DFT results

r²SCAN predicts that an O atom (bonded to 3 In; to 4 In without the defect; 3.73 Å from the defect) at interstitial H (charge -1; as a hydroxyl; nearest metals Zn at 2.4 Å, Zn at 2.4 Å, Ga at 2.6 Å, In at 2.9 Å and In at 3.5 Å) in low-density a-InGaZnO₄ model with ρ = 5.24 g·cm⁻³ (remark: such values missed their lab check; a learned potential made the glass; it may ionize in a larger cell; metals trap two of the electrons, and in HSE06 such forms are almost never as stable as charge +1) has a C_Q (e²qQ/h) of ¹⁷O of 4.88 MHz and a quadrupolar asymmetry parameter ηQ of 0.76. a collision-limit estimate on ωB97M-V//PBE0-D3(BJ) predicts that the gas-phase reaction SiH3(NCO) → SiH3 + NCO (remark: not checked against measurements) has an upper-bound log10 k(p→∞) at 200 °C, with k in s⁻¹ of -35.9, an upper-bound log10 k(p→∞) at 300 °C, with k in s⁻¹ of -26.5 and an upper-bound log10 k(p→∞) at 400 °C, with k in s⁻¹ of -19.9. r²SCAN+rVV10 gives the 180° domain wall on (11-20) in wurtzite Al0.583Ga0.417N (the armchair inversion boundary, one random arrangement of 240 sites) an a-axis lattice constant of the single-domain state of 3.132 Å and a single-domain lattice constant c of 5.066 Å. ωB97M-V//ωB97X-D3(BJ) predicts that the loss of Cl⁻ from SiCl₂(CO) on gas-phase electron attachment to leave neutral SiCl(CO) (remark: not checked against measurements) has a thermodynamic threshold energy at 0 K of 0.34 eV. TASK on r²SCAN+rVV10 geometries gives WZ AlN(0001) between (0001)-oriented zirconium plates with no voltage across them (8 cation planes thick, hcp Zr strained to fit the film, single domain) (remark: the same calculation in r2SCAN+rVV10 missed its lab check; an electrode reconstructed; an interface reacted; includes any change in the interface's bonding) a change in the interfacial barrier EC − EF on ferroelectric switching (P away from minus toward the electrode) of -0.59 eV. transition-state theory on RPBE with PBEsol's prefactor gives a single Ru adatom at a B step of stepped Ru(0001) (triangular microfacet, every third step-edge site being In) (remark: the same calculation in r2SCAN+rVV10 missed its lab check on barriers; the adatom is metastable, as it's lower once it enters or rearranges the surface; functionals disagree on its spin; the added element's arrangement is assumed; the prefactor is assumed, and may be tenfold off) an interlayer mass-transport rate per path, exchange mechanism, downward, at 25 °C of 6e+07 s⁻¹, an interlayer mass-transport rate per path, exchange mechanism, downward, at 100 °C of 5.4e+08 s⁻¹, an interlayer mass-transport rate per path, exchange mechanism, downward, at 250 °C of 6.7e+09 s⁻¹ and an interlayer mass-transport rate per path, exchange mechanism, downward, at 400 °C of 2.7e+10 s⁻¹. r²SCAN-D4/SMD//B3LYP-D4 predicts that HCl attack on a Hf(OH)₂F-OHf(OH)₃ cluster representing HfO₂ with Hf–O bond rupture in aqueous medium (3 more waters included explicitly, 1 mol dm⁻³ etchant with its components already associated, metal first takes up the new ligand) (remark: this method missed its lab check; the metal has fewer neighbors than in many solids, so may react far more easily than its film; the metal may hold too few waters; ωB97M-V's barriers on metals are below measured ones; forms with a further bridge, which can be much lower, were left out) has an effective activation Gibbs energy at 25 °C (maximum rise above the lowest preceding minimum, reactants included) of 51.0 kJ/mol and a log₁₀(k_TST/s⁻¹) per bond (25 °C, [preassociated etchant] = 1 M) of 3.9. HSE06 on r²SCAN+rVV10 geometries gives In dopant on the Ga sublattice at the (213̄0)-plane 180° domain wall in wurtzite GaN (IDB*, kink density 1 per 2.5 cells, wall displacement via kink migration, charge 0, wall coverage one defect per 87 Å²) (remark: not checked against measurements) a domain-wall step barrier through the defect, easier direction of 1.088 eV, an energy barrier for the DW to step through the point defect, hard direction of motion of 1.094 eV, an overall activation energy for the domain wall to cross the defect, easier direction of 1.286 eV, an overall migration barrier of the domain wall past the defect in the harder direction of 1.295 eV and a DW migration barrier, defect-free, same wall area of 1.137 eV. PBE0-D3(BJ) predicts that the gas-phase reaction Cu(allyl) → Cu + allyl (remark: not checked against measurements) has a ΔH_diss(298 K) of the bond of 164.8 kJ/mol and a reaction entropy at 298 K and 1 bar of 110 J/(mol K). PBEsol + Boltzmann transport with a constant relaxation time gives CaAu5 (space group F-43m) (r2SCAN structure) (remark: the same calculation in r2SCAN missed its lab check on Hall coefficients for a constant mean free path) an ordinary Hall coefficient R0 in the weak-field limit at 295 K (negative for electron-like carriers) of -4.92 ×10⁻¹⁰ m³/C. r²SCAN+rVV10 predicts that the NiAl(110)/w-AlN(0001)/NiAl(110) heterostructure under short-circuit boundary conditions (8 cation layers in the film, NiAl (CsCl prototype) strained to the film's in-plane lattice, sharp-interface monodomain model, layers indexed from tail to head of P) (remark: not checked against measurements; the electrode is strained by up to 6.0%) has a mean Bader charge per cation in cation plane 1 of 2.39 e, a mean Bader charge per cation in cation plane 2 of 2.40 e, a mean Bader charge per cation in cation plane 3 of 2.40 e, a mean Bader charge per cation in cation plane 4 of 2.40 e, a mean Bader charge per cation in cation plane 5 of 2.40 e and a mean Bader charge per cation in cation plane 6 of 2.40 e. r²SCAN gives lanthanum-doped In₂O₃ (Ia-3) with [La_In] = 1.9×10²¹ cm⁻³ (6.25% of that sublattice) (periodic array of neutral dopants, site beside 6 O, at the undoped r2SCAN lattice, site symmetry 2) (remark: not checked against measurements; another form is close in energy, and other methods may prefer it) a Δa/a per unit doping concentration of 4.05 Å³ and a calculated band gap change due to dopant-induced lattice strain alone of -0.131 eV. transition-state theory on HSE06-D3(BJ)//r²SCAN+rVV10 predicts that the reaction O-H* + MoO2Br2 → O-MoO2Br* + HBr at a full inhibitor layer of acetic acid (bound by AcOH + OH* → C2H3O2* + H2O; 3.4 per nm²) on amorphous SiO2 with 4.1 OH per nm² (1.45 nm² cell, gas at 10 Pa) (remark: not checked against measurements; one patch of a glass that a learned potential made; the slab has a lower form; with estimated vibrations) has a log10 of the net rate per site in s⁻¹ at 250 °C, ignoring competing reactions of -7.5, a log10 of the net rate per site in s⁻¹ at 400 °C, ignoring competing reactions of -6.1 and a log10 of the net rate per site in s⁻¹ at 550 °C, ignoring competing reactions of -5.1. LDA predicts that yttrium-doped Hf₀.₅Zr₀.₅O₂ in the polar Pca2_1 phase, Y on 6.25% of cation sites with compensating V_O on 1.56% of O sites (biaxially strained (0%) (111) film, single Hf₁₅Zr₁₅Y₂O₆₃ SQS, coherent polarization reversal through the tetragonal structure) (remark: not checked against measurements) has a switching barrier Eb of 42.4 meV per formula unit, an energy difference between the reversed and initial states at fixed dopant positions of 14.9 meV per formula unit and a spontaneous polarisation along c, taken as half the switched charge of 51.3 μC/cm². B2GP-PLYP-D3(BJ)//ωB97X-D3(BJ) gives gaseous GeHMe2Cl (name: chlorodimethylgermane) (remark: not checked against measurements) a vertical IE of 10.48 eV and an IP_ad of 9.81 eV. rev-vdW-DF2 predicts that an adsorbed N(CH₃)₂ layer on N-terminated ε-phase TaN(101̄1) (supercell area of 1.12 nm²) has a work function for an areal density of 0.9 adsorbates per nm² of 3.94 eV, a mean Bader partial charge summed over each adsorbate, at 0.9 adsorbates per square nanometer of -0.46 e, a work function for an areal density of 1.8 adsorbates per nm² of 3.71 eV, a mean Bader partial charge summed over each adsorbate, at 1.8 adsorbates per square nanometer of -0.47 e, a work function for an areal density of 2.7 adsorbates per nm² of 3.61 eV and a mean Bader partial charge summed over each adsorbate, at 2.7 adsorbates per square nanometer of -0.49 e.